AgCuZnSnTe$_4$ [I-4, tetragonal] (temperature: 300) was studied in Boltzmann equation in the hybrid HSE06, where its average lattice thermal conductivity at 300 K from the Boltzmann transport equation (HSE06) equals 3.41 W/mK, its κ$_L$ along the lowest-κ direction at 300 K (HSE06, BTE) equals 2.86 W/mK, its κ$_{ph}$ anisotropy ratio (max/min, 300 K, HSE06-BTE) equals 1.29, its mean ratio of phonon linewidth to phonon frequency at 300 K from the Boltzmann equation with HSE06 force constants equals 2.10 % and its ratio of coherences' conductivity κ$_C$ to total lattice thermal conductivity at 300 K (Boltzmann equation, HSE06) equals 2.00 %.
BaSrZrNbO$_6$ [F-43m, cubic] was studied in DFT-HSE06, where its calculated bandgap equals 0.00 eV.
Within DFT-r2SCAN, Ti$_8$CN$_7$ [Fm-3m, cubic] is found to have a crystallographic density D$_x$ of 5.36 g/cm^3, an E$_{compound}$ − E$_{competing}$ phases of 1 meV per atom, a cohesive energy of 6.75 eV per atom and a DOS(E$_F$) of 0.38 per eV per atom.
Within r2SCAN with the gap of HSE06, with independent particles, Sr3SiO5 [P4/ncc] is found to have a largest principal value of the long-wavelength refractive index n$_∞$ of 1.76 and a single-oscillator energy E$_0$ of 11.6 eV.
ZrNb$_2$C$_3$ [Immm, orthorhombic] was studied in G0W0@r2SCAN, where its τ$_e$ at 2 eV (G₀W₀) equals 7.8 fs, its G0W0 electron inelastic mean free path at 2 eV equals 4.0 nm, its G0W0 electron inelastic mean free path at 5 eV equals 1.2 nm, its G0W0 hole lifetime at 2 eV equals 11.1 fs and its G0W0 hole inelastic mean free path at 2 eV equals 8.2 nm.
Within r2SCAN+rVV10, a (101)-oriented surface of CBr$_3$F [Pnma, orthorhombic] is found to have a specific surface energy of 0.11 J m-2.
RbSmS$_2$ [R-3m, rhombohedral] was studied in DFT-HSE06 (remark: 4f levels left out), where its calculated smallest direct band-gap energy E$_g$,dir equals 3.75 eV and its calculated band gap in the presence of spin-orbit coupling equals 3.11 eV.
SrZrGe$_2$O$_7$ [C2, monoclinic] was studied in DFT-r2SCAN, where its net magnetic moment μ equals 0.00 μB/atom.
La3GaSe6 [Cmc21] (gap: HSE06, wavelength: 193, period: 100, width: 30, height: 150) was studied in an index that was given by hand (remark: with an index that was given by hand), where its wire-grid PER at 193 nm equals 30.0 dB, its optical transmission through the wire-grid polarizer (WGP) at 193 nm equals 27 %, its thin-film refractive index (n) at λ = 193 nm equals 2.13 and its optical constant k of the film at 193 nm equals 1.60.
Rb$_2$ZnSnTe$_4$ [I-42m, tetragonal] was studied in AMSET without the carriers' screening of phonons (r2SCAN's bands fitted to HSE06's, with spin-orbit coupling), where its Fröhlich scattering fraction for holes in the impurity-free crystal at 900 K equals 96 %, its best-to-worst-axis S²σ ratio at 900 K from AMSET, at the hole concentration that maximises the best-axis S²σ equals 1.6, its (S²σ)_max for hole doping along the highest-PF axis (AMSET, T = 900 K) equals 12.3 μW/(cm K²), its p-type conductivity at p = 10¹⁹ cm⁻³ and 900 K (AMSET) equals 8 S/cm and its hole mobility at p = 10¹⁹ cm⁻³ and 900 K (AMSET) equals 5 cm² V⁻¹ s⁻¹.
Within r2SCAN+rVV10, a (102)-oriented surface of CdBeSe$_2$ [I-42d, tetragonal] is found to have an ionization potential (IP) of 6.13 eV.
SnS$_2$ [I-42d, tetragonal] was studied in a photodiode's simulation (drift-diffusion, with HSE06's gap and AMSET on r2SCAN's bands), where its PD bandwidth equals 5.96 GHz, its efficiency-bandwidth product equals 5.96 GHz, its saturation current density J$_{sat}$ equals 431.6 A/cm² and its photodiode quantum efficiency (QE) at 213 nm equals 100 %.
HoAsO4 [I41/amd] was studied in DFT-HSE06 (remark: 4f levels left out), where its calculated smallest direct band-gap energy E$_g$,dir equals 6.07 eV.
CaCe(AsO$_4$)$_2$ [I-4m2, tetragonal] was studied in the Bethe-Salpeter equation (on r2SCAN's bands), where its BSE-calculated electron–hole binding energy of the lowest-lying spin-singlet exciton equals 1.234 eV, its E(S$_1$) − E(T$_1$) equals 129.5 meV, its oscillator strength f of the lowest-energy bright exciton, maximized over light polarization equals 0.4 per nm³, its first bright exciton's total oscillator strength equals 0.14 per nm³, its splitting between the lowest singlet and the first non-dark singlet equals 0.000 meV and its E(first bright exciton) − E(S$_1$) equals 0.000 meV.
Within AMSET without the carriers' screening of phonons (r2SCAN's bands fitted to HSE06's, with spin-orbit coupling), scheelite-type BaWO$_4$ is found to have an n-type carrier mobility at 900 K computed with AMSET of 0.0 cm² V⁻¹ s⁻¹, a peak n-type thermoelectric power factor S²σ at 900 K from AMSET of 1.5 μW/(cm K²), a Seebeck coefficient calculated with AMSET at 900 K and an electron concentration of 10¹⁹ cm⁻³ of -613 uV/K, a ZT at optimal n-type doping (T = 900 K, assumed κ$_L$) of 0.13, an electron mobility μ$_e$ at 900 K along the second-highest-mobility axis (AMSET) of 0.0 cm² V⁻¹ s⁻¹ and a polar optical phonon scattering rate of electrons in the pure crystal at 900 K of 1497.3 per ps.
Within r2SCAN, from the Fermi surface, tetragonal Pt$_2$Si is found to have a directionally averaged Drude plasma energy of 7.35 eV.
Within DFT-r2SCAN, Mg3ZnS4 [Pmn21] is found to have a formation energy of -1.48 eV per atom.
Within DFT-r2SCAN, L12 Ni$_3$Ge is found to have a G of 99 GPa and an E-modulus of 256 GPa.
Within DFT-r2SCAN, MnPt2Au [P4/mmm] (remark: the magnetic order is undecided) is found to have a net magnetic moment μ of 1.12 μB/atom.
Within phonons at Γ and the response to a field (r2SCAN), NaZn$_2$InTe$_4$ [I-42m, tetragonal] is found to have a relative permittivity ε$_r$ (static, AMSET input) of 10.1 and an effective polar phonon frequency in energy units of 21 meV.
Within r2SCAN+U+rVV10, Ra$_2$CuO$_2$Cl [R-3m, rhombohedral] is found to have a G of 13 GPa and an E-modulus of 35 GPa.
A (001)-oriented surface of DyZrSn [P4/nmm, tetragonal] was studied in DFT-r2SCAN, where its specific surface energy equals 0.74 J m-2.
Ca$_5$In$_2$Sb$_6$ [Pbam, orthorhombic] was studied in DFT-HSE06, where its calculated smallest direct band-gap energy E$_g$,dir equals 0.63 eV. In experiments on Ca5In2Sb6 (Pbam), the band gap is 0.64 eV (orthorhombic).
Within DFT-r2SCAN, CaCoSi$_2$ [Cmcm, orthorhombic] is found to have a formation energy of -0.48 eV per atom.
Na$_4$IrO$_4$ [I4/m, tetragonal] was studied in DFT-r2SCAN, where its crystallographic density D$_x$ equals 4.87 g/cm^3, its E$_{compound}$ − E$_{competing}$ phases equals -36 meV per atom and its cohesive energy equals 3.97 eV per atom.
Within r2SCAN's bands fitted to HSE06's (with spin-orbit coupling), pyrite-type CdS$_2$ [Pa-3, cubic] is found to have an E$_g$ used (HSE06+SOC) of 2.19 eV.
The (011) surface of BaIrIn6 [Immm] was studied in DFT-r2SCAN, where its specific surface energy equals 0.64 J m-2.
Ta$_3$AlB$_8$ [P6/mmm, hexagonal] was studied in r2SCAN, harmonic, where its lowest Γ-point optical phonon frequency (r2SCAN, negative if imaginary) equals 80 cm⁻¹, its r2SCAN frequency of the highest-lying Γ phonon before the LO-TO correction equals 888 cm⁻¹, its ω$_{min}$ at cell-doubling q-points (r2SCAN, negative if imaginary) equals 30 cm⁻¹, its r2SCAN most negative phonon frequency (0 if no imaginary modes) equals 0 cm⁻¹, its upper limit of the r2SCAN phonon spectrum equals 890 cm⁻¹ and its average phonon frequency ⟨ω⟩ calculated with r2SCAN equals 482 cm⁻¹.
Ba5Ta4O15 [P-3m1] was studied in DFT-HSE06, where its net magnetic moment μ equals 0.00 μB/atom.
Within r2SCAN, of the electrons alone, at long wavelengths, Zn$_3$BeS$_4$ [R3m, rhombohedral] is found to have an optical anisotropy Δn of 0.015 and a real part of the refractive index of 2.302.
HfZr2N [Cmc21] was studied in the Boltzmann equation for a metal (on r2SCAN's electron-phonon coupling, with PBEsol's spin-orbit correction), where its electron mean free path λ at 300 K (r2SCAN, with any SOC correction) equals 3.9 nm, its phonon contribution to the electrical resistivity at 300 K equals 64.90 μΩ cm, its r2SCAN resistivity of a square wire of width 8 nm at 300 K, including any spin-orbit correction equals 49.6 μΩ cm, its Drude relaxation time at 300 K (r2SCAN, with any spin-orbit correction) equals 12.4 fs, its ρ$_{max}$/ρ$_{min}$ over directions (r2SCAN, SOC-corrected where applicable) equals 3.72 and its phonon-limited resistivity at 300 K along the most conductive direction (r2SCAN, with any spin-orbit correction) equals 39.10 μΩ cm.
Within DFT-r2SCAN, a (11-20)-oriented surface of YMg$_2$Au$_3$ [P-3m1, trigonal] is found to have a specific surface energy of 1.05 J m-2.